DFT results

| Crystal | Symmetry | Method | Remark | Result |
|---|---|---|---|---|
| Na4CoAuO5 | Cmcm | r2SCAN+U | - | mean Co spin magnetic moment including the spin polarization it induces 4 μB |
| cubic barium iron indium oxide Ba2FeInO6 | Fm-3m | r²SCAN | - | mean Fe spin magnetic moment including the spin polarization it induces 3.08 μB |
| monoclinic manganese titanium sulfide MnTiS4 | P2/m | r2SCAN+rVV10 | - | mean Mn spin magnetic moment including the spin polarization it induces 3 μB |
| trigonal mercury nickel cobalt fluoride HgNiCoF6 | P-31c | r2SCAN+U | - | mean Ni spin magnetic moment including the spin polarization it induces 2 μB; mean Co spin magnetic moment including the spin polarization it induces 3 μB |
| monoclinic lithium manganese tantalum oxide Li3MnTaO6 | C2 | r2SCAN+U | - | mean Mn spin magnetic moment including the spin polarization it induces 3 μB |
| olivine ferric phosphate | Pnma | r2SCAN+U | - | mean Fe spin magnetic moment including the spin polarization it induces 5 μB |
| cubic intermetallic Y3Co4Al4 | I-43m | r²SCAN | With all its spins parallel, the crystal lies 9.0 meV per spin above this order in r2SCAN, which is far less than in the model. So its spins don't follow the model, and none of these values can be relied on | mean Co spin magnetic moment including the spin polarization it induces 0.56 μB |
| monoclinic MgNiP2O7 | C2 | r2SCAN+U | - | mean Ni spin magnetic moment including the spin polarization it induces 2 μB |
| monoclinic CsCr(PO4)2 | C2/m | r²SCAN | - | mean Cr spin magnetic moment including the spin polarization it induces 1 μB |
| NaPbMnCl6 | C2 | r2SCAN+U+rVV10 | Some of its fitted couplings may be false, so none of these values can be relied on | mean Mn spin magnetic moment including the spin polarization it induces 4 μB |
| mullite-type GdMn2O5 | - | r2SCAN+U | - | mean Gd spin magnetic moment including the spin polarization it induces 7 μB |
| orthorhombic terbium osmium oxide Tb3OsO7 | Cmcm | r²SCAN | - | mean Os spin magnetic moment including the spin polarization it induces 2.77 μB |